Calculated properties

* wurtzite LiBr (P63mc): DFT-HSE06 calculated band gap E_g 6.15 eV; vs experimental value: LiBr (rock salt, Fm-3m): band gap 7.6 eV (mostly low-temperature values)
* Bi15YO24 (Pm): r2SCAN+rVV10 E_form -1.47 eV atom⁻¹